(101) Y3CuZn2 surface (P4/mmm), film 13.2 angstroms in thickness by HSE06 hybrid DFT -> calculated bandgap energy 0.00 eV
Y6Au4AlGa (I4/mmm) by HSE12+SOC -> calculated bandgap energy 0.00 eV
(110) MgAgP surface (F-43m), film 4.3 angstroms in thickness by HSE12s -> calculated bandgap energy 1.12 eV
(100) FrNaH2 surface (P4/nmm), film 9.0 angstroms in thickness by HSE06 hybrid DFT -> calculated bandgap energy 3.37 eV